formula  symmetry  method  result
TaAsO5  P4/n  DFT (LDA)  mean electronic relative permittivity 4.357; long-wavelength refractive index (mean over directions) 2.087; birefringence (extraordinary less ordinary index) 0.031
CaYZn2  Fm-3m  DFT-r2SCAN  volume 23.1 Å³ per atom